First-principles data

crystal, space group, case, method, result
cubic Sc4Rh7Ge6 (111) surface, Im-3m, -, "learned potential, on a structure that it relaxed and DFT didn't", "adsorption energy of C by a learned potential, on a structure that it relaxed and DFT didn't 2.75 eV; adsorption energy of CH3 by a learned potential, on a structure that it relaxed and DFT didn't 0.20 eV; adsorption energy of C less that of CH3 by a learned potential, on a structure that it relaxed and DFT didn't 2.55 eV"
tetragonal Zr3Co2RuSb3 (001) surface, I-4m2, -, "learned potential, on a structure that it relaxed and DFT didn't", "adsorption energy of C by a learned potential, on a structure that it relaxed and DFT didn't 3.01 eV; adsorption energy of CH3 by a learned potential, on a structure that it relaxed and DFT didn't 0.09 eV; adsorption energy of C less that of CH3 by a learned potential, on a structure that it relaxed and DFT didn't 2.92 eV"
ZrCoBi, F-43m, (110) surface, "learned potential, on a structure that it relaxed and DFT didn't", "adsorption energy of C by a learned potential, on a structure that it relaxed and DFT didn't 2.61 eV; adsorption energy of CH3 by a learned potential, on a structure that it relaxed and DFT didn't -0.38 eV; adsorption energy of C less that of CH3 by a learned potential, on a structure that it relaxed and DFT didn't 2.99 eV"
ThCr2Si2-type PrCo2Si2, I4/mmm, (001) surface, "learned potential, on a structure that it relaxed and DFT didn't", "adsorption energy of C by a learned potential, on a structure that it relaxed and DFT didn't 2.21 eV; adsorption energy of CH3 by a learned potential, on a structure that it relaxed and DFT didn't 0.07 eV; adsorption energy of C less that of CH3 by a learned potential, on a structure that it relaxed and DFT didn't 2.13 eV"
tetragonal YFe2B2 (001) surface, I4/mmm, -, "learned potential, on a structure that it relaxed and DFT didn't", "adsorption energy of C by a learned potential, on a structure that it relaxed and DFT didn't 2.12 eV; adsorption energy of O by a learned potential, on a structure that it relaxed and DFT didn't -2.51 eV; adsorption energy of C less that of O by a learned potential, on a structure that it relaxed and DFT didn't 4.63 eV"
tetragonal YRh2Ge2 (001) surface, I4/mmm, -, "learned potential, on a structure that it relaxed and DFT didn't", "adsorption energy of C by a learned potential, on a structure that it relaxed and DFT didn't 3.01 eV; adsorption energy of CH3 by a learned potential, on a structure that it relaxed and DFT didn't 0.42 eV; adsorption energy of C less that of CH3 by a learned potential, on a structure that it relaxed and DFT didn't 2.59 eV"